PbC₅ in P3m1 by rSCAN → average DOS within approximately ±0.2 eV of the Fermi level 0.148 states/eV per atom